TPSS predicts that GaAl2P2As in P3m1 has a computed direct gap Eg,dir of 1.518 eV.
PET-OMat-S (machine-learned potential) gives rhombohedral TaBiBa2O6 (under uniaxial strain of -2.4% in the [11-20] direction) (remark: doubtful: the cells may differ in a second way, such as a distortion that only some of them made, so their differences needn't come from the stated change) an E_strained − E_unstrained of 0.597 meV per atom and a uniaxial normal stress (compression negative) of -1.758 GPa.
PBEsol predicts that Mo2TiSi3Ge3 in C2, monoclinic has a DOS near EF (about ±0.2 eV) of 0.401 states/eV per atom.
r2SCAN predicts that ordered Ta0.5Nb0.5B2 in Pmmm, orthorhombic has a cell volume per atom of 9.2 Å^3/atom.